First-principles data

WC gives In at the Al position (In_Al) in rhombohedral ZnAl (R-3m) (1 in every 16 substituted) a N(E) within ~0.4 eV of E_F of 0.319 states/eV per atom.
RPBE gives AgAl (Pmmn) (under -1.2% of biaxial strain in the (010) plane) a N(E) within ~0.4 eV of E_F of 0.274 states/eV per atom.
PBE+D3 gives a neutral missing Ba atom (v_Ba) in hexagonal Ba2Ag2CS (P-6m2) (supercell of 24 atoms) a N(E) within ~0.4 eV of E_F of 0.363 states/eV per atom.
PBEsol gives cubic PtAg3 (Pm-3m) a N(E) within ~0.4 eV of E_F of 0.325 states/eV per atom.
r²SCAN gives PtCoAl4 (I422) a N(E) within ~0.4 eV of E_F of 0.457 states/eV per atom.
vdW-DF-cx predicts that a neutral P vacancy (next to 3 Al and 3 In) in In2AlP3 (P-3m1) (24-atom cell) has a N(E) within ~0.4 eV of E_F of 0.307 states/eV per atom.
PBE+D3(BJ) predicts that trigonal ordered PtS0.4Se1.6 (P-3m1) has a N(E) within ~0.4 eV of E_F of 0.237 states/eV per atom.
AM05 gives a neutral missing Bi atom (v_Bi) (8-fold site) in monoclinic SrRuBi2 (C2/m) (supercell of 32 atoms) (remark: doubtful) a N(E) within ~0.4 eV of E_F of 0.491 states/eV per atom.
PBE gives a neutral missing Pt atom (v_Pt) in B19 TiPt (supercell of 32 atoms) a N(E) within ~0.4 eV of E_F of 1.057 states/eV per atom.
PBEsol predicts that a neutral Nb antisite on the Mo site (Nb_Mo) in hexagonal Nb2MoN3 (P-6m2) (supercell of 24 atoms) has a N(E) within ~0.4 eV of E_F of 0.241 states/eV per atom.
r²SCAN predicts that monoclinic ordered TiTa0.5Nb0.5O4 (Pm) (remark: doubtful) has a N(E) within ~0.4 eV of E_F of 0.447 states/eV per atom.
PBE predicts that a neutral missing Ba atom (v_Ba) in tetragonal Ba2NbTiO6 (P4/mmm) (supercell of 30 atoms) has a N(E) within ~0.4 eV of E_F of 0.115 states/eV per atom.
PBEsol gives a neutral N vacancy (next to 6 Hf) in Hf4TiN5 (C2/m) (30-atom cell) a N(E) within ~0.4 eV of E_F of 0.361 states/eV per atom.
PBEsol gives orthorhombic ordered Si1.5Ge0.5C (Imm2) a N(E) within ~0.4 eV of E_F of 0.132 states/eV per atom.
optB88-vdW predicts that Sb at the Te position (Sb_Te) (site 1 of 4) in monoclinic ordered W0.5Mo0.5Te2 (P21/m) (12.5% Sb doping) has a N(E) within ~0.4 eV of E_F of 0.337 states/eV per atom.
PBE gives monoclinic HfTa5N6 (C2/m) a N(E) within ~0.4 eV of E_F of 0.331 states/eV per atom.